Computed values

OFR2 run on TaNi2PO7 (space group Cm) (remark: not the ground state) finished: largest atomic spin magnetic moment = 1.654 Bohr magnetons